DFT results

| crystal | symmetry | system | method | remark | result |
|---|---|---|---|---|---|
| tetragonal Ba2ZrO4(001)/tetragonal CdSnAs2(100) interface | - | - | r2SCAN+rVV10 with HSE06 band edges | - | E_v(Ba2ZrO4) - E_v(CdSnAs2) -3.23 eV; E_c(Ba2ZrO4) - E_c(CdSnAs2) 1.18 eV |
| orthorhombic Sr2Ge(001) covered by cubic Ar(100) | - | - | r2SCAN+rVV10 | - | interfacial work of separation 0.0961 J/m²; shortest nearest-neighbour distance across the interface 3.44 angstrom; dipole potential step across the interface -0.460 eV |
| cubic BaSnO3(110) covered by orthorhombic Sc2S3(001) | - | - | r2SCAN+rVV10 | - | interfacial work of separation 1.35 J/m²; shortest nearest-neighbour distance across the interface 2.00 angstrom; dipole potential step across the interface 0.733 eV |
| orthorhombic GeSe(100) covered by tetragonal NbP(001) | - | - | r2SCAN+rVV10 | - | shortest nearest-neighbour distance across the interface 2.58 angstrom; dipole potential step across the interface 0.585 eV |
| Im-3m Ta(110) on C2/c Bi2Se3O10(11-1) | - | - | r2SCAN+rVV10 | - | shortest nearest-neighbour distance across the interface 2.01 angstrom; dipole potential step across the interface 0.0146 eV |
| rhombohedral LaAlO3(10-14) covered by monoclinic La2Si2O7(011) | - | - | r2SCAN+rVV10 | - | interfacial work of separation 0.919 J/m²; shortest nearest-neighbour distance across the interface 2.31 angstrom; dipole potential step across the interface -1.77 eV |
| B3 AlSb(110) covered by hexagonal CdS(10-10) | - | - | r2SCAN+rVV10 | - | interfacial work of separation 0.535 J/m²; shortest nearest-neighbour distance across the interface 2.34 angstrom; dipole potential step across the interface 0.354 eV |
| cubic HfB12(110) covered by rhombohedral PdCoO2(0001) | - | - | r2SCAN+rVV10 | - | interfacial work of separation 5.19 J/m²; shortest nearest-neighbour distance across the interface 2.03 angstrom; V_CPD 0.0146 eV |
| InSe/PtO2 heterobilayer | - | - | r2SCAN+rVV10 with HSE06 band edges | - | E_c(InSe) - E_c(PtO2) 0.635 eV |
| interface of In0.625Ga0.375As with In0.625Al0.125Ga0.25As0.0625P0.9375 on a (001) In0.625Al0.375As substrate | - | - | HSE06 + spin-orbit coupling | - | E_c(In0.625Al0.125Ga0.25As0.0625P0.9375) - E_c(In0.625Ga0.375As) 0.563 eV; E_v(In0.625Ga0.375As) - E_v(In0.625Al0.125Ga0.25As0.0625P0.9375) 0.296 eV; calculated E_g(In0.625Ga0.375As) 0.514 eV; calculated E_g(In0.625Al0.125Ga0.25As0.0625P0.9375) 1.37 eV |
| MgPSe3 on ZnPS3 | - | - | r2SCAN+rVV10 with HSE06 band edges | - | E_c(MgPSe3) - E_c(ZnPS3) -0.206 eV |
| hexagonal Na3P(10-11) covered by orthorhombic BaZnOS(010) | - | - | r2SCAN+rVV10 | - | interfacial work of separation 0.372 J/m²; shortest nearest-neighbour distance across the interface 2.84 angstrom; dipole potential step across the interface 0.790 eV |
| Fe8Co2Ga | C2/m | (601) surface | DFT (r2SCAN) | - | vacuum work function 4.8 eV |
| monoclinic Ga4GeO8(001) covered by cubic CoSi(110) | - | - | r2SCAN+rVV10 | this method failed a lab check: work of separation | interfacial work of separation 1.91 J/m² |
| monoclinic Al2Ge2O7(110) covered by face-centered cubic Au(111), fit 4 | - | - | r2SCAN+rVV10 | - | shortest nearest-neighbour distance across the interface 2.36 angstrom; dipole potential step across the interface -1.31 eV |
| tetragonal InGaSb2(001) [zincblende (100)] covered by B1 NdTe(100) | - | - | r2SCAN+rVV10 | - | shortest nearest-neighbour distance across the interface 3.06 angstrom; dipole potential step across the interface -0.893 eV |